First-principles data

Calculations on the reaction HCOOH* → COOH* + H* on Mo(321) precovered with 9.0 CO per nm² (1.11 nm² cell) with rev-vdW-DF2 (remark: this method missed its lab check on clean surfaces' barriers; the layer rearranges into a higher form than its reference, and a lower one may exist; the layer has a lower arrangement that the search missed; the search may have missed a lower arrangement of the layer) yield a reverse activation barrier from the separately adsorbed products of 0.92 eV.

Calculations on Be migration by the vacancy mechanism in NiAl [Pm-3m] (on Al's site, paired with a vacancy of Al) with RPBE on r²SCAN geometries (remark: not checked against measurements; in the lowest pair an atom of Ni has filled the Al vacancy and left its own site empty) yield a solute-vacancy binding energy (positive if they attract) of 0.01 eV.

Calculations on the surface reaction CHCC* → CCC* + H* over θ-CuAl2(101) (Al/Cu termination) with harmonic transition-state theory on optB88-vdW//rev-vdW-DF2 (remark: the same calculation in rev-vdW-DF2 missed its lab check on barriers; the surface itself rearranges) yield a log10 of the forward rate constant in s⁻¹ (200 °C) of -3.2, a log10 of the forward rate constant in s⁻¹ (300 °C) of -0.4, a log10 of the forward rate constant in s⁻¹ (400 °C) of 1.6 and a log10 of the backward rate constant in s⁻¹ (300 °C, per site at unit coverages) of 4.7.

With HSE06 on r²SCAN geometries, we obtain for an In atom (bonded to 5 O and 1 H; to 6 O without the defect; 2.25 Å from the defect) at an O vacancy with one H 3.4 Å away (charge -1; as H on metal; the missing O was bonded to 3 In and 1 Zn; the metals nearest to the vacant site are Zn at 1.6 Å, In at 1.9 Å, In at 1.9 Å, In at 2.8 Å and In at 3.4 Å) in non-crystalline In-Zn oxide of metal composition In:Zn = 1:1 (remark: such values missed their lab check, which had only other elements; a learned potential made the glass; it may ionize in a larger cell; metals trap two of the electrons, and in HSE06 such forms are almost never as stable as charge +1) a quadrupole coupling C_Q of ¹¹⁵In of -178 MHz.

Calculations on Zn on C's site in Si2CN4 [Aea2] with hybrid DFT (HSE06) yield a zero phonon line (hole capture at charge -2) of 2.96 eV, a relaxation energy (hole capture at charge -2) of 0.87 eV, a mean phonon energy (hole capture at charge -2) of 89 meV, a lower bound on the Huang Rhys factor (hole capture at charge -2) of 9.8, a classical barrier to nonradiative capture (hole capture at charge -2) of 1.25 eV and an emission peak if radiative (hole capture at charge -2) of 2.09 eV.

Calculations on a surface F atom (bonded to Hf; accepting an H bond from F; 1.5 Å below the adsorbate-free surface's top heavy atom) beside intact adsorbed HF on amorphous HfO2 surface at a coverage of 6.7 F atoms per nm² (coverage = 0.84/nm2) with HSE06 ΔSCF on r²SCAN+rVV10 geometries (remark: its lab check passed, but had no case like this; one small patch, and a learned potential made the glass; the surface is metastable, as it has a lower form; at best metastable, as a reacted form is lower; a bond of the surface opens) yield a core-level F 1s binding energy (from the vacuum level of the adsorbate-free surface, calibrated to one measured line) of 691.80 eV.

Calculations on (111)-twinned MnP-type NiSi with Si replaced by C at the twin boundary (solute coverage of 0.88 nm⁻²) with DFT (r2SCAN) (remark: not checked against measurements) yield a segregation energy from the same sort of site in bulk NiSi (negative if bound) (most stable site) of -1.15 eV.

With r²SCAN + T-matrix and Boltzmann transport, we obtain for a N interstitial in wurtzite zinc oxide (orientation-averaged, defect charge +1, spin moment 2 μB, concentration 1·10²⁰ cm⁻³, neglecting scattering by free electrons and holes) (remark: this method missed its lab check on dopants that give free carriers; the defect's scattering is probably a little low; leaves out scattering by the defect's spin or reorientation; rough, as an atom is too loosely held to be harmonic) a reduction of the lattice thermal conductivity at 300 K of 26 % and an added thermal resistivity at 300 K of 7.2 m K/kW.